DFT results

We ran ωB97X-D3(BJ) on gaseous SrBr⁺ (singlet, cation of: strontium monobromide) and found that its charge on the Sr atom from Hirshfeld population analysis (HPA) is 1.31 e and its charge on the Br atom from Hirshfeld population analysis (HPA) is -0.31 e.
We ran ωB97X-D3(BJ) on gaseous SrH2⁻ (doublet, anion of: strontium dihydride) and found that its charge on the Sr atom from Hirshfeld population analysis (HPA) is -0.21 e, its Hirshfeld charge on each H atom is -0.40 e, its Hirshfeld ρs(Sr) is 0.95 and its Hirshfeld atomic spin population of each H is 0.02.
We ran ωB97X-D3(BJ) on gaseous Sr(allyl)2 (name: bis(allyl)strontium) and found that its charge on the Sr atom from Hirshfeld population analysis (HPA) is 0.75 e and its Hirshfeld charge on each allyl ligand is -0.37 e.
When gaseous SrF2 (name: strontium difluoride) is calculated with ωB97X-D3(BJ), the charge on the Sr atom from Hirshfeld population analysis (HPA) is 1.03 e and the Hirshfeld charge on each F atom is -0.52 e.
When gaseous Sr(allyl)⁺ (singlet, cation of: (allyl)strontium) is calculated with ωB97X-D3(BJ), the charge on the Sr atom from Hirshfeld population analysis (HPA) is 1.22 e and the Hirshfeld charge on the C3H5 (allyl) ligand is -0.22 e.